Simulation summary

AgAuGa2Se4 (I-4) | r2SCAN (remark: doubtful: the gap is so narrow that the bands may be inverted) | orientationally averaged effective hole mass (harmonic average): 0.093 m₀
Zn₂CdS₃ (I-4m2, No. 119) | LDA | orientationally averaged effective hole mass (harmonic average): 0.313 m₀
CaZnTeO5 (C2/c) | EV93 | orientationally averaged effective hole mass (harmonic average): 1.977 m₀
YLaKRbO₄ (P2/m, No. 10) | SCAN | orientationally averaged effective hole mass (harmonic average): 1.236 m₀
LuOH (R-3m, No. 166) | AM05 | orientationally averaged effective hole mass (harmonic average): 0.751 m₀ | polycrystalline shear modulus in the Voigt-Reuss-Hill approximation: 62.18 GPa | modulus of elasticity (Hill average): 159.6 GPa | single-crystal elastic constant C11: 223.5 GPa | single-crystal elastic constant C12: 100.8 GPa
Mg2CdSn2Te5 (R3m) | PBEsol | orientationally averaged effective hole mass (harmonic average): 0.798 m₀
K2AgF3 (Immm) | PBEsol | orientationally averaged effective hole mass (harmonic average): 2.143 m₀
ordered In₀.₅Al₀.₅As₀.₇₅Sb₀.₂₅ (Amm2, No. 38) | mBEEF (remark: doubtful: the gap is so narrow that the bands may be inverted) | orientationally averaged effective hole mass (harmonic average): 0.138 m₀
Y₂Mg₃O₆ (R3m, No. 160) | r2SCAN+D3(BJ)-ATM (remark: doubtful) | orientationally averaged effective hole mass (harmonic average): 4.078 m₀
Li2H4O2BrI (Pmm2) | r2SCAN | orientationally averaged effective hole mass (harmonic average): 0.816 m₀
SnGe₅S₂Te₄ (Cm, No. 8) | LDA | orientationally averaged effective hole mass (harmonic average): 0.340 m₀
ordered Rb₀.₅K₀.₅Cl (Fm-3m, No. 225) | LDA | orientationally averaged effective hole mass (harmonic average): 1.175 m₀ | polycrystalline shear modulus in the Voigt-Reuss-Hill approximation: 14.56 GPa | modulus of elasticity (Hill average): 37.24 GPa | single-crystal elastic constant C11: 56.93 GPa | single-crystal elastic constant C12: 13.55 GPa [experiment: Rb0.5K0.5Cl (alloy, rock salt, Fm-3m): shear modulus = 8.34 GPa (300 K, Hill average from single-crystal constants, resonance)]
Ca2Zn3STe4 (R3m) | r2SCAN-L | orientationally averaged effective hole mass (harmonic average): 0.396 m₀
BaSrTeBr2 (P2/m) | PBEsol+D3(BJ) | orientationally averaged effective hole mass (harmonic average): 0.690 m₀ | excess enthalpy over a mechanical mixture of R-3m Sr₂TeBr₂ and R-3m Ba₂TeBr₂: 2.324 meV atom⁻¹
lithium gallium sulfide (I-42d, No. 122) | rSCAN | orientationally averaged effective hole mass (harmonic average): 0.625 m₀
ordered In₀.₅Ga₀.₂₅Al₀.₂₅Sb (Amm2, No. 38) | HISS | orientationally averaged effective hole mass (harmonic average): 0.122 m₀ | excess enthalpy over a mechanical mixture of Amm2 In₃AlSb₄ and Amm2 Ga₃AlSb₄: 7.005 meV atom⁻¹
TlYGeCl₆ (P312, No. 149) | r2SCAN | orientationally averaged effective hole mass (harmonic average): 2.033 m₀
ordered Ga₀.₆Al₀.₄P₀.₂As₀.₈ (R3m, No. 160) | AM05 | orientationally averaged effective hole mass (harmonic average): 0.161 m₀
BiPtLaO₆ (P312, No. 149) | r2SCAN (remark: doubtful) | orientationally averaged effective hole mass (harmonic average): 2.016 m₀
Cd₃CaF₄Cl₄ (Pm, No. 6) | HSE06+D3(BJ) (remark: doubtful) | orientationally averaged effective hole mass (harmonic average): 2.121 m₀
Be₂PN₃ (Cmc2₁, No. 36) | LDA | orientationally averaged effective hole mass (harmonic average): 0.931 m₀
ordered LiAlTe₁.₅Se₀.₅ (C2, No. 5) | PBEsol | orientationally averaged effective hole mass (harmonic average): 0.451 m₀ | polycrystalline shear modulus in the Voigt-Reuss-Hill approximation: 13.62 GPa | modulus of elasticity (Hill average): 35.75 GPa | maximum phonon frequency at Γ (simulation cell): 355.0 cm⁻¹ | excess enthalpy over a mechanical mixture of I-42d LiAlSe₂ and I-42d LiAlTe₂: 6.403 meV atom⁻¹ | VRH Poisson's ratio: 0.313
ordered Cs₁.₅K₀.₅AgP (Pm, No. 6) | r2SCAN | orientationally averaged effective hole mass (harmonic average): 1.731 m₀
Hg₂AsI₂ (P-1, No. 2) | LDA | orientationally averaged effective hole mass (harmonic average): 0.565 m₀